Calculated properties

CuF6Rb (space group R-3m, #166) / HSE06 / calculated smallest direct band-gap energy Eg,dir: 2.66 eV
FeGe5La3 (space group C2/m, #12) / r²SCAN / magnetic moment per atom: 0.29 μB per atom
BaC2Ni (space group Amm2, #38) / r²SCAN / ρ_calc: 5.80 g/cm³ / atomisation energy per atom: 5.58 eV per atom
CuMnSe2 (space group Pna21, #33) / r²SCAN / magnetic moment per atom: 1.00 μB per atom
NbVF6 (space group R-3) / r2SCAN+U / ρ_calc: 3.75 g/cm³ / E_hull (compound itself excluded from the hull): 112 meV atom⁻¹
BaCl6CrK2 (space group P-1, #2) / r2SCAN+rVV10 / maximum on-site magnetic moment: 3.39 μ_B / saturation magnetic polarisation Js: 0.00 T / ferromagnetic stabilization energy relative to the lowest competing magnetic order: -5.6 meV per magnetic atom
FeGaO3 (space group Cm, #8) / r²SCAN / ρ_calc: 5.35 g/cm³ / E_hull (compound itself excluded from the hull): 40 meV atom⁻¹ / atomisation energy per atom: 5.05 eV per atom; vs experiment: FeGaO3 (Pna21): density = 5330 kg/m³
O2P (space group R3m, #160) / GGA-PBE / calculated band-gap energy: 4.82 eV
guyanaite (CrHO2) (space group Pmn21, #31) / GGA-PBEsol / ρ_calc: 4.68 g/cm³; vs experiment: CrHO2 (bracewellite, Pnma): density = 4.47 g/cm³ (single crystal)
Se4Tl2W (space group Pnma, #62) / r2SCAN+rVV10 / bulk modulus K: 20 GPa
Ba3O3Si (space group Cmce, #64) / r²SCAN / ρ_calc: 5.30 g/cm³ / E_hull (compound itself excluded from the hull): 17 meV atom⁻¹ / atomisation energy per atom: 5.27 eV per atom
Co3Li2O8Sb (space group R-3m, #166) / r2SCAN+U / ρ_calc: 5.38 g/cm³ / E_hull (compound itself excluded from the hull): 9 meV atom⁻¹